Boltzmann equation in PET-MAD (on a structure that the potential relaxed and DFT didn't) run on AlCLi in F-43m, temperature: 300 finished: free path beyond which half of the heat is carried at 300 K by the Boltzmann equation in a learned potential = 123.1 nm